- Ga2SiS (I-42d): PET-OMAD-S+D3(BJ) (machine-learned potential) bulk modulus K 68 GPa
- Ni6NbTa (Cmmm, #65): r2SCAN bulk modulus K 236 GPa
- CrZnO3 (R-3, #148): PBEsol bulk modulus K 189 GPa
- WCo2Cu (I4/mmm): MACE-MPA-0 (machine-learned potential) bulk modulus K 246 GPa
- SnSiO4 (Cmmm, #65): LDA bulk modulus K 259 GPa
- AgCoZr4 (P4/mmm, #123): PBEsol bulk modulus K 121 GPa
- TiZn6O8 (Fm-3m, #225): PBEsol bulk modulus K 160 GPa
- Ga6CdMgBa2 (C222, #21): HSE06 bulk modulus K 47 GPa
- lanthanum copper oxysulfide (P4/nmm, #129): PBEsol bulk modulus K 94 GPa
- BiGaSr2O6 (C2/m, #12): MACE-MPA-0 (machine-learned potential) bulk modulus K 125 GPa
- Cu2NaRbSe2 (P-3m1, #164): PBEsol bulk modulus K 41 GPa
- Nb2Ti6CN (Fm-3m, #225): HSE06 bulk modulus K 183 GPa